DFT results

[HSE12s] Y2FeZnC (P4/mmm), +1.2% [110] uniaxial strain: lowest optical phonon frequency at Γ (imaginary shown as negative) = 73.38 1/cm